HSE06 run on Li2BaMg(PO4)2 (P-3) finished: formation energy = -2.74 eV per atom
r2SCAN+U run on Na3Co2SbO6 (C2/m) finished: formation energy = -1.73 eV per atom
HSE06 run on In2Ti2O7 (C2/m) finished: formation energy = -2.48 eV per atom
r2SCAN run on Ti16BC15 (Im-3m), no spin finished: formation energy = -0.94 eV per atom
r2SCAN+rVV10 run on Gd2ZnBi4 (P-4m2) finished: formation energy = -0.60 eV per atom
r2SCAN run on Pt5Ag6 (C2/m) finished: formation energy = -0.03 eV per atom
r2SCAN run on CoIr (Pmma) finished: formation energy = 0.04 eV per atom
r2SCAN+rVV10 run on AgSbSe3 (Pnma) finished: formation energy = -0.09 eV per atom